Computed values

ZnMnO3 (Pnma)
functional: HSE06
size of the largest magnetic moment inside any manganese atomic sphere: 2.65 μ_B

Ag1 Pt2 Sr2 (C2/c, no. 15)
functional: r2SCAN
Pt 5d electron count per atom (filled states): 9.4
band center ε_5d − EF of occupied Pt states: -2.71 eV
Ag 4d electron count per atom (filled states): 9.9
band center ε_4d − EF of occupied Ag states: -4.82 eV

Au1 Ga2 Pt9 (P4/mmm, no. 123)
functional: r2SCAN
electric field gradient Vzz at Ga: -0.63 ×10²¹ V/m²
η of the EFG at Ga: 0.00
size of the Ga NMR quadrupolar coupling CQ: 2.62 MHz
highest ν_NQR(Ga): 1.31 MHz

Ag1 Cl6 Na1 Rh1 (P-31c, no. 163)
functional: r2SCAN
average atomic basin volume of sodium from Bader analysis: 8.6 Å³
average atomic basin volume of silver from Bader analysis: 18.8 Å³
average atomic basin volume of rhodium from Bader analysis: 13.0 Å³
average atomic basin volume of chlorine from Bader analysis: 27.2 Å³

Au1 Co1 Na4 O5 (Cmcm, no. 63)
functional: r²SCAN+U
shear modulus of elasticity: 29.8 GPa
E-modulus: 78.3 GPa
Poisson ratio: 0.31
ρ: 4.99 g/cm^3
B: 69.8 GPa
A^U: 1.2

Cr1 O6 Rh1 Sb1 (P4_2nm, no. 102)
functional: r²SCAN+U
mean atomic volume: 10.7 Å³ per atom

ScMnAsO (P4/nmm)
functional: r2SCAN
effective hole mass parallel to the ab plane: 0.49 m_0
hole effective mass along the c axis: 26 m_0

Hf3NiAl2N (Fd-3m)
functional: r2SCAN
Re(ε) at 633 nm: 1.3
imaginary part of the dielectric function at 633 nm: 18

B8 Fe1 V11 (P2/m, no. 10)
functional: r2SCAN
site-projected magnetic moment of Fe: 2.19 μ_B

Ca8 Pt1 Zn2 (Cm, no. 8)
functional: r2SCAN
Pt 5d electron count per atom (filled states): 9.5
band center ε_5d − EF of occupied Pt states: -3.24 eV
Zn 3d electron count per atom (filled states): 10
band center ε_3d − EF of occupied Zn states: -7.25 eV

C12H11ClN4O2Pd (C2/m)
functional: r²SCAN+rVV10
nearest-neighbour bond length d(C–H): 1.08 Å
nearest-neighbour bond length d(O–H): 1.20 Å
nearest-neighbour bond length d(C–N): 1.30 Å
nearest-neighbour bond length d(Pd–N): 1.99 Å
nearest-neighbour bond length d(H–Cl): 2.75 Å

SrPtGe (P-6m2)
functional: r2SCAN
calculated Eg (with SOC): 0.00 eV